Computed values

## the gas-phase ion-pair formation e⁻ + Rh(allyl)(CO)3 → Rh(CO)3⁻ + allyl⁺ + e⁻
B2GP-PLYP-D3(BJ)//ωB97X-D3(BJ) results
remark: not checked against measurements
thermochemical reaction threshold ΔE(0 K): 7.92 eV

## gas-phase dissociative electron attachment e⁻ + AlMe(OMe)2 → Al(OMe)2 + CH3⁻
ωB97M-V//ωB97X-D3(BJ) results
remark: not checked against measurements
thermochemical reaction threshold ΔE(0 K): 3.67 eV

## reaction Ni(C2H4)(g) + e⁻ → Ni(g) + C2H4⁺(g) + 2e⁻
r2SCAN-D4//ωB97X-D3(BJ) results
remark: not checked against measurements; an electronic state is unsure
thermochemical reaction threshold ΔE(0 K): 11.72 eV

## gas-phase ion-pair formation e⁻ + AlH2(NHMe) → AlH(NHMe)⁺ + H⁻ + e⁻
CCSD(T)//ωB97X-D3(BJ) results
remark: not checked against measurements
thermochemical reaction threshold ΔE(0 K): 9.68 eV

## the gas-phase dissociative ionization e⁻ + InCl3(thf) → InCl2(thf) + Cl⁺ + 2 e⁻, thf: tetrahydrofuran
B2GP-PLYP-D3(BJ)//ωB97X-D3(BJ) results
remark: not checked against measurements
thermochemical reaction threshold ΔE(0 K): 16.84 eV

## gas-phase dissociative ionization e⁻ + TeH(NHMe) → TeH + NHMe⁺ (rearranged) + 2 e⁻
CCSD(T)//ωB97X-D3(BJ) results
remark: not checked against measurements
thermochemical reaction threshold ΔE(0 K): 7.86 eV

## gas-phase dissociative ionization e⁻ + MoCpCl → MoCl + Cp⁺ + 2 e⁻
PBE0-D3(BJ)//ωB97X-D3(BJ) results
remark: not checked against measurements
thermochemical reaction threshold ΔE(0 K): 11.98 eV

## the gas-phase ion-pair formation e⁻ + FeCp(OH) → FeCp⁺ + OH⁻ + e⁻
ωB97M-V//ωB97X-D3(BJ) results
remark: not checked against measurements
thermochemical reaction threshold ΔE(0 K): 9.41 eV

## process WClBr2(g) + e⁻ → WBr2(g) + Cl⁺(g) + 2e⁻
r2SCAN-D4//ωB97X-D3(BJ) results
remark: not checked against measurements
thermochemical reaction threshold ΔE(0 K): 17.53 eV

## gas-phase dissociative electron attachment e⁻ + AlMeF2 → AlF2⁻ + CH3
CCSD(T)//ωB97X-D3(BJ) results
remark: not checked against measurements
thermochemical reaction threshold ΔE(0 K): 1.63 eV

## Cl-atom loss on electron ionization of gaseous IrCl(PF3)2 (products: Ir(PF3)2⁺ + Cl + 2 e⁻)
r2SCAN-D4//ωB97X-D3(BJ) results
remark: not checked against measurements
thermochemical reaction threshold ΔE(0 K): 12.13 eV

## the gas-phase dissociative ionization e⁻ + ReMe4 → ReMe3⁺ + CH3 + 2 e⁻
B2GP-PLYP-D3(BJ)//ωB97X-D3(BJ) results
remark: not checked against measurements
thermochemical reaction threshold ΔE(0 K): 9.21 eV

## gas-phase dissociative ionization e⁻ + BH(OtBu) → BH⁺ + OtBu + 2 e⁻
PBE0-D3(BJ)//ωB97X-D3(BJ) results
remark: not checked against measurements
thermochemical reaction threshold ΔE(0 K): 14.89 eV

## the gas-phase dissociative ionization e⁻ + SnEt2Cl → SnEtCl + C2H5⁺ + 2 e⁻
ωB97M-V//ωB97X-D3(BJ) results
remark: not checked against measurements
thermochemical reaction threshold ΔE(0 K): 9.24 eV

## gas-phase dissociative ionization e⁻ + InH2Me → InHMe⁺ + H + 2 e⁻
ωB97M-V//ωB97X-D3(BJ) results
remark: not checked against measurements
thermochemical reaction threshold ΔE(0 K): 9.27 eV

## the gas-phase dissociative electron attachment e⁻ + S(NH2)2 → H2NS + NH2⁻
B2GP-PLYP-D3(BJ)//ωB97X-D3(BJ) results
remark: not checked against measurements
thermochemical reaction threshold ΔE(0 K): 1.78 eV